Q: What does DFT-r2SCAN give for Ca4Ni4Ge3 (Cmcm, #63) (r2SCAN-optimized geometry with lattice parameters a < b < c)?
A: The Sharvin conductance per unit area through the (001) plane is 0.303 ×10¹⁵ S/m², the Sharvin conductance per unit area through the (100) plane is 0.508 ×10¹⁵ S/m², the Sharvin conductance per unit area through the (010) plane is 0.0863 ×10¹⁵ S/m², the Sharvin conductance per unit area through the (110) plane is 0.475 ×10¹⁵ S/m², the Sharvin conductance per unit area through the (101) plane is 0.510 ×10¹⁵ S/m² and the Sharvin conductance per unit area through the (011) plane is 0.170 ×10¹⁵ S/m².

Task: estimate the DFT-PBEsol result for Ni2In3 (P-3m1) (r2SCAN structure).
Answer: Sharvin conductance per unit area through the (0001) plane 0.440 ×10¹⁵ S/m², Sharvin conductance per unit area through the (10-10) plane 0.564 ×10¹⁵ S/m², Sharvin conductance per unit area through the (11-20) plane 0.551 ×10¹⁵ S/m² and Sharvin conductance per unit area through the (10-11) plane 0.538 ×10¹⁵ S/m²

Task: estimate the DFT-HSE06 result for WCoB (Pnma) (r2SCAN structure, axes b < a < c).
Answer: Sharvin conductance per unit area through the (111) plane 0.222 ×10¹⁵ S/m²

Task: estimate the r²SCAN + SOC result for ZrSi2 (Cmcm, #63) (geometry optimized at the r²SCAN level, axis convention c < a < b).
Answer: Sharvin conductance per unit area through the (001) plane 0.371 ×10¹⁵ S/m², Sharvin conductance per unit area through the (100) plane 0.328 ×10¹⁵ S/m², Sharvin conductance per unit area through the (010) plane 0.207 ×10¹⁵ S/m², Sharvin conductance per unit area through the (110) plane 0.325 ×10¹⁵ S/m², Sharvin conductance per unit area through the (101) plane 0.343 ×10¹⁵ S/m² and Sharvin conductance per unit area through the (011) plane 0.366 ×10¹⁵ S/m²

Q: What does LAK give for Lu5Ni2In4 (Pbam, #55) (geometry optimized at the r²SCAN level, axis convention c < a < b)?
A: The Sharvin conductance per unit area through the (001) plane is 0.464 ×10¹⁵ S/m², the Sharvin conductance per unit area through the (100) plane is 0.294 ×10¹⁵ S/m², the Sharvin conductance per unit area through the (010) plane is 0.196 ×10¹⁵ S/m², the Sharvin conductance per unit area through the (110) plane is 0.286 ×10¹⁵ S/m², the Sharvin conductance per unit area through the (101) plane is 0.475 ×10¹⁵ S/m² and the Sharvin conductance per unit area through the (011) plane is 0.465 ×10¹⁵ S/m².

Task: estimate the DFT-r2SCAN result for LuAu3 (Pmmn, #59) (at the r2SCAN equilibrium geometry, lattice constants ordered a < c < b).
Answer: Sharvin conductance per unit area through the (001) plane 0.415 ×10¹⁵ S/m², Sharvin conductance per unit area through the (100) plane 0.543 ×10¹⁵ S/m², Sharvin conductance per unit area through the (010) plane 0.571 ×10¹⁵ S/m², Sharvin conductance per unit area through the (110) plane 0.543 ×10¹⁵ S/m², Sharvin conductance per unit area through the (101) plane 0.506 ×10¹⁵ S/m² and Sharvin conductance per unit area through the (011) plane 0.519 ×10¹⁵ S/m²

Q: What does LAK give for CsCl-type LuPd (Pm-3m, #221) (DFT-r2SCAN optimised crystal structure)?
A: The Sharvin conductance per unit area through the (001) plane is 0.794 ×10¹⁵ S/m², the Sharvin conductance per unit area through the (110) plane is 0.901 ×10¹⁵ S/m² and the Sharvin conductance per unit area through the (111) plane is 0.944 ×10¹⁵ S/m².

Q: What does DFT-r2SCAN give for half-Heusler MgCuSb (DFT-r2SCAN optimised crystal structure)?
A: The Sharvin conductance per unit area through the (001) plane is 0.120 ×10¹⁵ S/m², the Sharvin conductance per unit area through the (110) plane is 0.124 ×10¹⁵ S/m² and the Sharvin conductance per unit area through the (111) plane is 0.125 ×10¹⁵ S/m².

Q: What does DFT-HSE06 give for Ca2Ni12As7 (P-6, #174) (DFT-r2SCAN optimised crystal structure)?
A: The Sharvin conductance per unit area through the (0001) plane is 0.623 ×10¹⁵ S/m², the Sharvin conductance per unit area through the (10-10) plane is 0.295 ×10¹⁵ S/m², the Sharvin conductance per unit area through the (11-20) plane is 0.292 ×10¹⁵ S/m² and the Sharvin conductance per unit area through the (10-11) plane is 0.577 ×10¹⁵ S/m².

Task: estimate the DFT-r2SCAN result for Mo2OsB2 (Pnnm, #58) (geometry optimized at the r²SCAN level, axis convention c < a < b).
Answer: Sharvin conductance per unit area through the (111) plane 0.679 ×10¹⁵ S/m²

Q: What does DFT-r2SCAN give for Zr5Sn3B (P63/mcm, #193) (DFT-r2SCAN optimised crystal structure)?
A: The Sharvin conductance per unit area through the (0001) plane is 0.466 ×10¹⁵ S/m², the Sharvin conductance per unit area through the (10-10) plane is 0.184 ×10¹⁵ S/m², the Sharvin conductance per unit area through the (11-20) plane is 0.189 ×10¹⁵ S/m² and the Sharvin conductance per unit area through the (10-11) plane is 0.402 ×10¹⁵ S/m².

Task: estimate the DFT-r2SCAN result for NaAuGe (Imm2) (r2SCAN structure, axes a < b < c).
Answer: Sharvin conductance per unit area through the (111) plane 0.440 ×10¹⁵ S/m²

Q: What does DFT-PBEsol give for Pd2Zn (Pnma, #62) (r2SCAN-relaxed structure, b < a < c)?
A: The Sharvin conductance per unit area through the (111) plane is 0.434 ×10¹⁵ S/m².

Task: estimate the r²SCAN + SOC result for Zr5Te4 (I4/m, #87) (DFT-r2SCAN optimised crystal structure).
Answer: Sharvin conductance per unit area through the (001) plane 0.279 ×10¹⁵ S/m², Sharvin conductance per unit area through the (100) plane 0.296 ×10¹⁵ S/m², Sharvin conductance per unit area through the (110) plane 0.290 ×10¹⁵ S/m², Sharvin conductance per unit area through the (101) plane 0.280 ×10¹⁵ S/m² and Sharvin conductance per unit area through the (111) plane 0.279 ×10¹⁵ S/m²

Task: estimate the DFT-HSE06 result for LiCaSi2 (Pnma) (r2SCAN structure, axes b < a < c).
Answer: Sharvin conductance per unit area through the (111) plane 0.343 ×10¹⁵ S/m²

Task: estimate the DFT-r2SCAN result for YReB4 (Pbam, #55) (geometry optimized at the r²SCAN level, axis convention c < a < b).
Answer: Sharvin conductance per unit area through the (001) plane 0.275 ×10¹⁵ S/m², Sharvin conductance per unit area through the (100) plane 0.316 ×10¹⁵ S/m², Sharvin conductance per unit area through the (010) plane 0.219 ×10¹⁵ S/m², Sharvin conductance per unit area through the (110) plane 0.302 ×10¹⁵ S/m², Sharvin conductance per unit area through the (101) plane 0.304 ×10¹⁵ S/m² and Sharvin conductance per unit area through the (011) plane 0.272 ×10¹⁵ S/m²